Calculations on C substituting for Si (C_Si) (next to 2 Ni, 4 Pd and 4 Si) in NiPdSi2 [No. 25] (6.25% C) with r²SCAN yield a density of electronic states g(E) within roughly 0.4 eV on either side of the Fermi level of 0.279 states/eV per atom.
Calculations on CoCuLaGe2 [No. 119] with PET-OMat-S (machine-learned potential) yield a minimum optical phonon frequency ω_min at the Γ point (imaginary modes negative) of 81.00 cm-1.
Calculations on the (010) surface of Li4AlTaO6 [Amm2] (15.5 Å film) with PBE0@PBE yield a theoretical band-gap energy of 5.88 eV.
Calculations on the (0001) surface of La3Y [P63/mmc] (6.0 Å film) with optB86b-vdW yield an E_vac − EF of 3.45 eV.